We ran r2SCAN meta-GGA on MgZnZr2O6 [Cm] and found that its calculated minimum direct band gap is 3.266 eV.